formula & space group & case & measured & theory & remark & result \\
\hline
La6PtZn5 & C2/m, monoclinic & neutral antisite Pt on the Zn sublattice (Pt_Zn) (next to 8 La), 36 atoms per supercell, pure elements as reference & - & r2SCAN meta-GGA & - & E_form -1.9 eV \\
Au5AgGa & P4/mmm, tetragonal & - & - & DFT-LDA & - & density of states within about 0.4 eV of the Fermi energy 0.292 states/eV per atom \\
Rh2NiInC & P4/mmm, tetragonal & - & - & HSE03 & doubtful: the average over energy may be far from the value at the Fermi level itself, and can even change the other way & density of states within about 0.4 eV of the Fermi energy 0.346 states/eV per atom \\
Ruddlesden–Popper Sr3Ti2O7 & I4/mmm, tetragonal & Sr-site K (K_Sr) (12-fold site), 1 out of 6 & - & mTASK & - & net spin magnetization integrated over the cell 1 μB; largest local magnetic moment (spin contribution) 0.229 μB \\
La2Sc4Ge3O2 & I4/mmm & (101) surface, 12.6 Å film & - & r²SCAN+rVV10 & - & density of states within about 0.2 eV of the Fermi energy 0.627 states/eV per atom \\
Ag2HgGeSSe3 & Cm, monoclinic & (010) face, film thickness 16.6 Å & - & DFT (PBEsol) & - & electron affinity 5.2 eV \\
double perovskite Sr2InSbO6 & - & O-site S (S_O) (site 3 of 3), 1 out of 24 & - & r²SCAN+D3(BJ) & - & ΔE_sub 3.6 eV \\
SnGe & Pmma & (001) surface, 18.5 Å film, hydrogen-capped & - & DFT (PBEsol) & - & work function φ 4.4 eV \\
V & Pm-3n, cubic & - & V (bcc, Im-3m): density = 6.11 g/cm³ & r2SCAN meta-GGA & - & unit cell dimension a 4.764 angstrom; crystallographic density Dx 6.260 g/cc; ⟨dNN⟩ 2.452 angstrom; separation of the closest pair of atoms 2.382 angstrom \\
TlHSnF6 & P1, triclinic & neutral Tl vacancy (V_Tl), 36 atoms/cell & - & optPBE-vdW & - & net spin magnetization integrated over the cell 1 μB; largest local magnetic moment (spin contribution) 0.429 μB \\
K2MnH6 & Fm-3m, cubic & - & - & LDA (VWN) & - & electron effective mass m* 2.72 m_0 \\
Hf5In & P4/mmm, tetragonal & (110) face, film thickness 4.4 Å & - & DFT (PBEsol) & - & density of states within about 0.2 eV of the Fermi energy 1.012 states/eV per atom \\